rev-vdW-DF2 predicts that PbGeCTe (space group R3m) has a density of states within about 0.2 eV of the Fermi energy of 0.245 states/eV per atom.
DFT-PBEsol gives Ni4CdGe (space group P-6m2) a density of states within about 0.2 eV of the Fermi energy of 0.660 states/eV per atom.